DFT results

## non-crystalline InGaZnO4, Ga atom (bonded to 4 O; 3.96 Å from the defect) at interstitial H (charge -1; as a hydroxyl; nearest metals Zn at 2.5 Å, Ga at 2.7 Å, Zn at 2.7 Å, In at 2.8 Å and Zn at 2.8 Å)
LAK on r2SCAN geometries results
remark: such values missed their lab check; a learned potential made the glass; metals trap two of the electrons, and in HSE06 such forms are almost never as stable as charge +1; includes a lasting rearrangement of the glass
⁷¹Ga quadrupole coupling C_Q (eQV_zz/h): 17.1 MHz

## monoclinic HfO2 (P21/c, monoclinic), Mg substituting for Hf (Mg_Hf), charge -1, spin 1/2, about C1 symmetry, nucleus: Hf with 7 O at 2.03 to 2.22 Å, 2.16 Å from the atom with the most spin
DFT-HSE06 results
remark: this charge is never the stable one; the isotropic part lacks core polarization
¹⁷⁷Hf Fermi contact hyperfine interaction: -19.4 MHz
dipolar ¹⁷⁷Hf hyperfine coupling constant T (A∥ = a_iso + 2T): -0.87 MHz

## amorphous In-Ga-Zn-O (In:Ga:Zn = 4:1:1), In atom (bonded to 6 O; 3.21 Å from the defect) at an O vacancy holding two H (charge +2; as one H on metal and a hydroxyl; the missing O was bonded to 4 In; nearest metals In at 2.1 Å, In at 2.2 Å, In at 2.3 Å, In at 2.7 Å and In at 3.6 Å)
DFT-r2SCAN results
remark: not checked against measurements; a learned potential made the glass; includes a lasting rearrangement of the glass; without the cell's charged background, about 0.2 eV higher per unit of positive charge; with the core hole its sign may differ
initial-state In 1s core-level binding energy shift relative to the In average in the defect-free film: 0.05 eV
initial-state In 1s core-level binding energy shift relative to the same atom in the defect-free structure: 0.11 eV

## H-transfer step from adsorbed CH3CHNHCH3 to the Ru(10-15) surface, CH3CHNHCH3* → CH3CNHCH3* + H*
harmonic transition-state theory on rev-vdW-DF2 results
remark: this method missed its lab check on barriers
log10 kf(200 °C) in s⁻¹: 8.7
log10 kf(300 °C) in s⁻¹: 9.5
log10 kf(400 °C) in s⁻¹: 10.1
log10 kb (s⁻¹ per site, unit coverages) at 300 °C: 7.1

## amorphous In-Ga-Zn-O (In:Ga:Zn = 5:1:6), Zn atom (bonded to 4 O at 1.93 to 2.09 Å), melt-quench model no. 3, without defects
DFT-r2SCAN results
remark: such values missed their lab check; a learned potential made the glass
⁶⁷Zn C_Q: -17.2 MHz
electric field gradient asymmetry parameter: 0.47

## the aqueous cleavage of the Si-N bond of Si(SiH3)(NH2)2-NHSiH3 (a cluster model of silicon-rich nitride) by OH⁻, 3 further explicit waters, etchant at 1 mol/L, associative path
LC-ωPBE-D3(BJ)/SMD//B3LYP-D4 results
remark: this method missed its lab check; ωB97M-V's Si-N barriers are far below those from measured etch rates
free energy of activation ΔG_act (25 °C, max. rise from reactants or any prior minimum): 56.4 kJ/mol
log₁₀(k_TST/s⁻¹) per bond (25 °C, [etchant] = 1 M): 2.9

## α-quartz SiO2, B substituting for Si paired with C substituting for O (B_Si–C_O), charge -1, spin 1, about C1 symmetry, nucleus: O with 1 B at 1.47 Å and 1 Si at 1.57 Å, 2.5 Å from the atom with the most spin
DFT-HSE06 results
isotropic ¹⁷O hyperfine constant A_iso: -10.0 MHz
¹⁷O anisotropic HFCC A_aniso (A∥ = A_iso + 2A_aniso): -2.07 MHz
nuclear quadrupole coupling constant of ¹⁷O: -5.98 MHz
asymmetry parameter η: 0.22
Voronoi atomic spin population ρ: 0.028 electrons
local s-channel spin population (PAW-sphere projection): 0.002 electrons

## heavily B-doped 4H-SiC (P6_3mc) with 2.08% substitution on the C sublattice (1.0×10²¹ cm⁻³), ordered array of neutral impurities on quasi-cubic (k) sites, 4 nearest-neighbor Si, pure host's r2SCAN lattice, local symmetry 3m, spin-orbit coupling neglected
LAK on r2SCAN geometries results
remark: not checked against measurements; another form is close in energy, and other methods may prefer it; one dopant per cell can't show mixed charge states
number of delocalised holes introduced per dopant: 1

## wurtzite-structure AlN with 8.33% of its cation sites occupied by In, (0001) growth plane, -2% biaxial strain, disorder represented by a single quasi-random Al44In4N48 supercell
r2SCAN+rVV10 results
remark: this method missed its lab check
thickness-mode electromechanical coupling coefficient kt²: 3.5 %

## Rh self-diffusion along the coincidence interface of Rh(111) with β-Si3N4(0001), matched at 25:3 surface cells, rotated by 30°, Si3N4 strained by 2% and 2%
RPBE results
remark: the same calculation in r2SCAN missed its lab check; an idealized interface
Rh monovacancy formation energy: 0.61 eV
SIA formation energy of Rh: 1.27 eV

## reaction Mo(CH2CHCH2)(Cp)* → Mo(CH2CHCH2)* + (Cp)* on Mo(110)
harmonic transition-state theory on rev-vdW-DF2 results
remark: this method missed its lab check on barriers; close to its periodic image, so may depend on the cell's size; DFT didn't follow the whole path
log10 kf(200 °C) in s⁻¹: 3.5
log10 kf(300 °C) in s⁻¹: 5.1
log10 kf(400 °C) in s⁻¹: 6.2
log10 kb (s⁻¹ per site, unit coverages) at 300 °C: 3.6

## Si(111) with every top Si atom bearing a single H, etch step (*Si)SiI3 + H(g) → *Si• + SiHI3(g) (H• breaking the last Si-Si back bond), 1.15 nm^2 surface supercell
HSE06-D3(BJ)//r2SCAN+rVV10 with a ωB97M-V cluster correction results
remark: not checked against measurements
E_ads of the reactant prior to reaction (more negative = stronger binding): 0.05 eV
reaction energy from the separated reactants to the separated products: -0.56 eV
energy of the adsorbed products relative to the separated reactants, before desorption: -1.17 eV
energy to desorb the gaseous product: 0.61 eV

## monoclinic ZrO2 (P21/c), Zn on Zr's site, charge -2, atom: O with 2 Zr at 1.99 to 2.01 Å and 1 Zn at 2.20 Å, 2.2 Å from the defect
r2SCAN ΔSCF results
remark: such values missed their lab check
O 1s core-level shift relative to the same site in the perfect crystal: -0.77 eV
O 1s XPS chemical shift vs. the mean of all oxygen sites in the defect-free crystal: -0.99 eV
O 1s BE shift due to initial-state effects, relative to the same lattice site in the pristine bulk: -0.70 eV
final-state contribution to the O 1s core-level shift relative to the same site in the perfect crystal: -0.07 eV

## Sn3Sc5 (P63/mcm, hexagonal), at the r2SCAN equilibrium geometry
DFT-HSE06 results
ballistic-limit conductance per cross-sectional area, current crossing the (0001) plane: 0.220 ×10¹⁵ S/m²
ballistic-limit conductance per cross-sectional area, current crossing the (10-10) plane: 0.188 ×10¹⁵ S/m²
ballistic-limit conductance per cross-sectional area, current crossing the (11-20) plane: 0.187 ×10¹⁵ S/m²
ballistic-limit conductance per cross-sectional area, current crossing the (10-11) plane: 0.212 ×10¹⁵ S/m²

## SiH2I2/RuAl(110), clean surface, molecular adsorption, coverage 1.00 nm⁻²
r2SCAN+rVV10 results
remark: at best metastable, as a reacted form is lower in r2SCAN+rVV10
adsorbate net charge from Bader analysis: 0.09 e
work function shift upon adsorption: -0.97 eV

## Si0.5Ge0.5(100)-(2×1) precovered with 1 ML H (one per dimer atom), after adsorptive uptake of 13.1 O/nm², reaction H2O(g) → O(surface) + H2(g), 1.23 nm^2 surface supercell
RPBE//r2SCAN+rVV10 results
remark: r2SCAN+rVV10 missed its lab check on metals; a rebuilt layer, which a real surface needn't reach; one random arrangement of the alloy
mean differential reaction energy over the range from zero to this coverage: -0.93 eV

## amorphous In-Ga-Zn-O (In:Ga:Zn = 1:3:6), O atom (bonded to 1 Ga and 3 Zn; 3.18 Å from the defect) at an O vacancy (charge +2; the missing O was bonded to 1 Ga and 2 Zn; nearest metals Zn at 1.9 Å, Ga at 2.4 Å, Zn at 2.5 Å, Ga at 2.8 Å and Zn at 3.6 Å)
HSE06 on r2SCAN geometries results
remark: such values missed their lab check; a learned potential made the glass
¹⁷O quadrupolar coupling constant C_Q: -2.94 MHz

## F-terminated β-Ga2O3(010) (11.6 F/nm²), reaction Ga* + 3 F* + HCOOH(g) → Ga vacancy + GaF2(HCOO)(g) + HF(g) at a top Ga atom (originally bonded to 3 F and 2 O), 1.37 nm^2 surface supercell
ωB97M-V//r2SCAN+rVV10 results
remark: r2SCAN+rVV10 missed its lab check on which materials etch; the surface is metastable, as it has a lower form
ΔE_rxn per atom removed (overall reaction): 4.46 eV

## reaction Si(CH3)3-OSi(OH)3 + H2PO4⁻ (aqueous Si–O cleavage, cluster model for silylated oxides or low-k films), 3 more waters included explicitly, 1 mol dm⁻³ etchant, proceeds directly with no adduct
ωB97M-V/SMD//B3LYP-D4 results
remark: this method missed its lab check
free energy of activation ΔG_act (25 °C, max. rise from reactants or any prior minimum): 113.7 kJ/mol
log₁₀(k_TST/s⁻¹) per bond (25 °C, [etchant] = 1 M): -7.1
log k2 (Eyring, per bond, k2 in M⁻¹ s⁻¹, 25 °C, infinite dilution): -7.1

## HfCl4/HfSi(210) adsorption system (Si-terminated surface, crystal axes chosen so that b < c < a)
detailed balance with unit sticking on RPBE//rev-vdW-DF2 results
remark: the same calculation in rev-vdW-DF2 missed its lab check on binding energies
lg(k_des/s⁻¹) at T = 200 °C: 6.8
lg(k_des/s⁻¹) at T = 300 °C: 8.6
lg(k_des/s⁻¹) at T = 400 °C: 9.8

## gas-phase dissociative electron attachment e⁻ + IrCp(CO)(NCMe) → IrCp(CO)⁻ + MeCN, NCMe: acetonitrile
ωB97M-V//ωB97X-D3(BJ) results
remark: not checked against measurements
0 K thermochemical limit for the reaction: 0.04 eV

## solid Ru(C5H4I)(C5H5) (C5H4I has SMILES Ic1cc[cH-]c1), molecular crystal, space group Pc, 4 formula units per primitive cell, hypothetical packing copied from the Fe analogue
rev-vdW-DF2 results
remark: this method missed its lab check on differences between like compounds; this functional's sublimation energies depend on the pseudopotentials
static-lattice sublimation energy: 99.3 kJ/mol
ΔH_sub(298 K) estimated as ΔE_static − 2RT: 94.3 kJ/mol
E(unrelaxed isolated molecule) − E(crystal per molecule): 100.4 kJ/mol
conformational energy change from the in-crystal to the relaxed gas-phase geometry: -1.1 kJ/mol

## amorphous HfO2 film with TiN(001) top and bottom electrodes and 5.2 × 10¹⁴ cm⁻² of extra oxygen, Ti atom (bonded to 5 N at 2.04 to 2.14 Å and 1 Cl at 2.42 Å; bonded to the added Cl; in the electrode's outer plane) at Cl on O's site (2.3 Å into the amorphous HfO2 from the electrode's outer plane) in a stack
r2SCAN ΔSCF results
remark: atoms' shifts narrowly missed their lab check; one small model of the interface; the stack has a lower, rebuilt form
titanium 2p3/2 photoelectron binding energy Eb below the Fermi level, calibrated to one experimental reference line: 455.55 eV
EB(Ti 2p) − mean EB(Ti 2p, defect-free electrode interior): 0.49 eV

## Si4O5N2/Si(001), O atom (bonded to 2 Si at 1.62 to 1.64 Å with an angle of 123°; 0.4 Å from the defect's centre; 1.4 Å into the amorphous Si4O5N2 from the interface) at an N vacancy (charge 0; spin moment 1 μB; 1.0 Å into the amorphous Si4O5N2 from the interface) in a stack
PBEsol ΔSCF on HSE06 geometries results
remark: atoms' shifts narrowly missed their lab check; one small model of the interface; atoms move off their sites
ΔEB^initial(O 1s) vs. the same atom without the defect: 0.09 eV
contribution of final-state screening to the oxygen 1s XPS shift compared with the same atom without the defect: 0.76 eV

## CH3C(O)O(a) → CH2C(O)O(a) + H(a) on the Ir(111) surface with a preadsorbed oxygen density of 9.7 atoms/nm², cell cross-section 1.03 nm^2
RPBE//rev-vdW-DF2 results
remark: the barrier may be too high, as the path starts above the reactants' lowest state; the layer rearranges into a higher form than its reference, and a lower one may exist; the search may have missed a lower arrangement of the layer
ΔEa,app (covered − clean), with gas-phase reference states: 1.45 eV

## an isolated pair of neutral V and La atoms, lowest electronic state found, relative to the separate atoms
scalar-relativistic CCSD(T) results
remark: not checked against measurements
interatomic potential energy U(r) at r = 0.4 Å: 3867.8 eV
interatomic potential energy U(r) at r = 0.45 Å: 2784.3 eV
interatomic potential energy U(r) at r = 0.5 Å: 2001.8 eV
interatomic potential energy U(r) at r = 0.6 Å: 1077.8 eV
interatomic potential energy U(r) at r = 0.7 Å: 630.2 eV
interatomic potential energy U(r) at r = 0.8 Å: 394.1 eV

## Ti2CS (P63/mmc, hexagonal), at the r2SCAN equilibrium geometry
LAK + Boltzmann transport with a constant mean free path results
remark: not checked against measurements
three-axis-averaged transverse orbital Δρ/ρ(0) at Bℓ = 100 T nm (ℓ the mean free path): 4.6 %
three-axis-averaged transverse orbital Δρ/ρ(0) at Bℓ = 1000 T nm (ℓ the mean free path): 110 %
orbital LMR at B × MFP = 100 T nm (mean of three axes): 2.4 %
orbital LMR at B × MFP = 1000 T nm (mean of three axes): 33 %

## a-GaZnO (Ga:Zn = 1:5), Zn atom (bonded to 4 O; 3.59 Å from the defect) at an O vacancy (charge +2; the missing O was bonded to 1 Ga and 3 Zn; nearest metals Zn at 2.1 Å, Zn at 2.2 Å, Zn at 2.3 Å, Ga at 2.4 Å and Zn at 3.5 Å)
HSE06 on r2SCAN geometries results
remark: such values missed their lab check; a learned potential made the glass; includes a lasting rearrangement of the glass; the sign means little, as η is near 1
⁶⁷Zn C_Q: -24.4 MHz

## individual molybdenum atom adsorbed on Cu(100) with 1/4 ML of molybdenum embedded in the first atomic layer
r2SCAN+rVV10 results
remark: this method missed its lab check on metal adatoms; the added element's arrangement is assumed
E_ads (vs. isolated atom, negative = bound): -4.228 eV

## migration of the C atom deeper into C54-type TiSi2 at its Si-terminated (111) surface, axes a < b < c, 1.5 C atoms/nm², from its most stable site up to 2.15 Å deep to that 2.15 to 4.3 Å deep
rev-vdW-DF2 + harmonic transition-state theory results
remark: not checked against measurements; the clean surface is partly reconstructed; a host atom moved far off its site
log₁₀[k(200 °C)/s⁻¹]: 2.4
log₁₀[k(300 °C)/s⁻¹]: 4.3
log₁₀[k(400 °C)/s⁻¹]: 5.6